Calculated properties

r²SCAN run on Sr2BN2Cl (Pnma) finished: theoretical band gap = 3.22 eV
r²SCAN+D4 run on AcLaSeS2 (Pnma) finished: magnetic moment = 0.00 μB/atom
r²SCAN+rVV10 run on SrMgBF7 (P21/m) finished: density = 3.69 g/cm³, energy above competing phases = 43 meV/atom, cohesive energy = 5.32 eV/atom
r²SCAN run on V3O2 (P4/nmm) finished: formation energy = -1.77 eV/atom